DFT results

When NiAg [P6<sub>3</sub>/mmc] is calculated with EAM (force field), the C<sub>44</sub> is 28.47 GPa, the isotropic Poisson ratio (VRH) is 0.374, the polycrystalline P-wave velocity is 4.174 km s⁻¹, the transverse sound velocity v<sub>t</sub> of the polycrystalline aggregate is 1.875 km s⁻¹ and the Θ<sub>D</sub> (elastic) is 258.0 K. When TiBr<sub>2</sub> [P-3m1] is calculated with PBE+D3(BJ), the volume per atom is 23 Å³ per atom. When Ti<sub>8</sub>Al<sub>4</sub>CN<sub>3</sub> [P-3m1] (biaxially strained by -1% in the (0001) plane) is calculated with PBEsol, the volume per atom is 13 Å³ per atom. When CoNi [R-3m] is calculated with PBEsol, the near-Fermi-level density of states (DOS, window half-width ≈ 0.2 eV) is 1.085 states/eV per atom, the average electron speed at the Fermi level is 3.423 10⁵ m/s, the spin polarisation of the electronic states near the Fermi level is -71.43 % and the maximum atom-resolved spin moment is 1.618 μB. In experiments on CoNi (Fm-3m), the ordered moment is 1.8 μB (for Co, neutron diffraction). When PtAg<sub>3</sub>CuAl<sub>3</sub> [P4mm] is calculated with PET-OMat-S (machine-learned potential), the C<sub>11</sub> is 107.0 GPa, the C<sub>12</sub> is 110.6 GPa, the C<sub>13</sub> is 90.97 GPa, the C<sub>33</sub> is 138.4 GPa and the C<sub>44</sub> is 48.06 GPa. When Fe<sub>2</sub>Co<sub>3</sub>Pt<sub>3</sub> [P-4m2] is calculated with EAM (force field), the C<sub>44</sub> is 88.68 GPa. When W<sub>2</sub>MoS<sub>9</sub> [Cmmm] is calculated with revTPSS (remark: doubtful: it includes the strain energy of another functional's geometry), the E<sub>f</sub> is 0.0 eV atom⁻¹. We ran PBEsol on BAlAsSb [R3m] and found that its C<sub>13</sub> is 37.05 GPa, its C<sub>33</sub> is 190.4 GPa, its C<sub>44</sub> is 42.93 GPa, its isotropic Poisson ratio (VRH) is 0.234, its Vickers hardness (empirical model) is 8.068 GPa and its polycrystalline P-wave velocity is 5.707 km s⁻¹. We ran SCAN on Ag<sub>9</sub>In<sub>2</sub>Sn [P-3m1] (remark: doubtful: it includes the strain energy of another functional's geometry) and found that its E<sub>f</sub> is 0.0 eV atom⁻¹. We ran PBE on NbVO5 [Cc] (+3% uniaxial strain along [001]) and found that its strain energy is 3.040 meV atom⁻¹ and its uniaxial stress (+ tensile, − compressive) is 2.938 GPa. When Ge<sub>2</sub>SiN<sub>4</sub> [I-42d] is calculated with PBEsol, the length of lattice vector a is 6.735 Å, the cell parameter along the c axis is 6.615 Å, the crystal density is 5.077 g cm⁻³, the ⟨d<sub>NN</sub>⟩ is 1.774 Å, the shortest Ge–neighbor distance in the first coordination shell is 1.850 Å and the distance from Ge to its farthest first-shell neighbor is 1.850 Å. When GdCuSn [P6<sub>3</sub>mc] (+1% strain applied along the [1-100] axis) is calculated with MACE-MPA-0 (machine-learned potential), the strain energy is 0.792 meV atom⁻¹ and the uniaxial stress (+ tensile, − compressive) is 1.130 GPa.